delafossite CuLaO₂, (112̄0) slab, 5.7 Å thick
functional: PBE+U+D3(BJ)
CBM depth below vacuum: 1.10 eV